Crystal & Symmetry & Method & Result \\
\hline
Ba3Rh3In & Cmcm & r2SCAN meta-GGA & mean net atomic charge of Ba from Bader analysis 1.09 e; mean net atomic charge of Rh from Bader analysis -1.09 e; mean net atomic charge of In from Bader analysis -0.02 e \\
Mn$_4$ZnGa$_3$ & Pmmm & r2SCAN meta-GGA & mean net atomic charge of Mn from Bader analysis 0.34 e; mean net atomic charge of Zn from Bader analysis -0.25 e; mean net atomic charge of Ga from Bader analysis -0.37 e \\
Rh$_2$PdZn$_3$ & Cmmm & r2SCAN meta-GGA & mean net atomic charge of Rh from Bader analysis -0.50 e; mean net atomic charge of Pd from Bader analysis -0.42 e; mean net atomic charge of Zn from Bader analysis 0.47 e \\
Ta$_2$Pt$_9$Zn & P4/mmm & r2SCAN meta-GGA & mean net atomic charge of Ta from Bader analysis 1.88 e; mean net atomic charge of Pt from Bader analysis -0.50 e; mean net atomic charge of Zn from Bader analysis 0.74 e \\
CaMgCuGe2 & I-4m2 & r2SCAN meta-GGA & mean net atomic charge of Ca from Bader analysis 1.41 e; mean net atomic charge of Mg from Bader analysis 1.56 e; mean net atomic charge of Cu from Bader analysis -0.32 e; mean net atomic charge of Ge from Bader analysis -1.32 e \\
C$_{18}$H$_{24}$Cl$_2$N$_4$O$_2$ & P$\bar{1}$ & r2SCAN+rVV10 & mean net atomic charge of C from Bader analysis 0.21 e; mean net atomic charge of H from Bader analysis 0.23 e; mean net atomic charge of O from Bader analysis -1.24 e; mean net atomic charge of N from Bader analysis -1.36 e; mean net atomic charge of Cl from Bader analysis -0.77 e \\
MgHf$_3$Rh$_4$ & R$\bar{3}$m & r2SCAN meta-GGA & mean net atomic charge of Mg from Bader analysis 1.58 e; mean net atomic charge of Hf from Bader analysis 1.67 e; mean net atomic charge of Rh from Bader analysis -1.65 e \\
NiSc6Se5 & C2/m & r2SCAN meta-GGA & mean net atomic charge of Ni from Bader analysis -2.43 e; mean net atomic charge of Sc from Bader analysis 1.60 e; mean net atomic charge of Se from Bader analysis -1.43 e \\
RbAg$_2$BiBr$_6$ & R3 & r2SCAN+rVV10 & mean net atomic charge of Rb from Bader analysis 0.86 e; mean net atomic charge of Ag from Bader analysis 0.53 e; mean net atomic charge of Bi from Bader analysis 1.52 e; mean net atomic charge of Br from Bader analysis -0.57 e \\
ordered Ba$_{0.25}$Sr$_{0.25}$Ca$_{0.5}$ & P4mm & r2SCAN meta-GGA & mean net atomic charge of Ba from Bader analysis 0.49 e; mean net atomic charge of Sr from Bader analysis 0.33 e; mean net atomic charge of Ca from Bader analysis -0.41 e \\
C26H24Cd2N6O14 & P-1 & r2SCAN+rVV10 & mean net atomic charge of N from Bader analysis -0.76 e; mean net atomic charge of H from Bader analysis 0.18 e; mean net atomic charge of Cd from Bader analysis 1.37 e; mean net atomic charge of C from Bader analysis 0.46 e; mean net atomic charge of O from Bader analysis -1.03 e \\
LaScPt$_2$ & Amm2 & r2SCAN meta-GGA & mean net atomic charge of La from Bader analysis 1.49 e; mean net atomic charge of Sc from Bader analysis 1.66 e; mean net atomic charge of Pt from Bader analysis -1.58 e \\
VH2 & I4/mmm & r2SCAN meta-GGA & mean net atomic charge of V from Bader analysis 1.27 e; mean net atomic charge of H from Bader analysis -0.63 e \\
Sr$_2$GeS$_4$ & Pnma & r2SCAN+rVV10 & mean net atomic charge of Sr from Bader analysis 1.58 e; mean net atomic charge of Ge from Bader analysis 1.43 e; mean net atomic charge of S from Bader analysis -1.15 e \\
HfV$_4$Mo$_5$ & P4/mmm & r2SCAN meta-GGA & mean net atomic charge of Hf from Bader analysis 0.98 e; mean net atomic charge of V from Bader analysis 0.64 e; mean net atomic charge of Mo from Bader analysis -0.71 e \\
YPt$_5$Al & P4/mmm & r2SCAN meta-GGA & mean net atomic charge of Y from Bader analysis 1.80 e; mean net atomic charge of Pt from Bader analysis -0.81 e; mean net atomic charge of Al from Bader analysis 2.23 e \\
SrCo$_2$B$_2$ & I4/mmm & r2SCAN meta-GGA & mean net atomic charge of Sr from Bader analysis 1.38 e; mean net atomic charge of Co from Bader analysis -0.13 e; mean net atomic charge of B from Bader analysis -0.56 e \\
LaPtIn5 & P4/mmm & r2SCAN meta-GGA & mean net atomic charge of La from Bader analysis 1.26 e; mean net atomic charge of Pt from Bader analysis -1.34 e; mean net atomic charge of In from Bader analysis 0.02 e \\
SrFeTeO$_6$ & C2 & r2SCAN+U & mean net atomic charge of Sr from Bader analysis 1.72 e; mean net atomic charge of Fe from Bader analysis 1.98 e; mean net atomic charge of Te from Bader analysis 3.42 e; mean net atomic charge of O from Bader analysis -1.19 e \\
Dy$_2$Rh$_3$Sn$_5$ & Cmc2$_1$ & r2SCAN meta-GGA & mean net atomic charge of Dy from Bader analysis 1.56 e; mean net atomic charge of Rh from Bader analysis -1.18 e; mean net atomic charge of Sn from Bader analysis 0.08 e \\
Lu2Ru2O7 & Fd-3m & r2SCAN meta-GGA & mean net atomic charge of Lu from Bader analysis 2.25 e; mean net atomic charge of Ru from Bader analysis 1.90 e; mean net atomic charge of O from Bader analysis -1.19 e \\
Na2PtSe3 & C2/m & r2SCAN meta-GGA & mean net atomic charge of Na from Bader analysis 0.84 e; mean net atomic charge of Pt from Bader analysis 0.25 e; mean net atomic charge of Se from Bader analysis -0.64 e \\
Sc$_5$BiSb$_4$ & Immm & r2SCAN+rVV10 & mean net atomic charge of Sc from Bader analysis 1.57 e; mean net atomic charge of Bi from Bader analysis -1.48 e; mean net atomic charge of Sb from Bader analysis -1.60 e \\
Y$_3$Co$_8$Ni & R$\bar{3}$m & r2SCAN meta-GGA & mean net atomic charge of Y from Bader analysis 1.56 e; mean net atomic charge of Co from Bader analysis -0.48 e; mean net atomic charge of Ni from Bader analysis -0.84 e \\